Simulation summary

r²SCAN gives TiW₂Ta [C2/m, no. 12] an electron-phonon coupling constant λ of 0.631 and an electrons' mean free path at 300 K of 4.837 nm.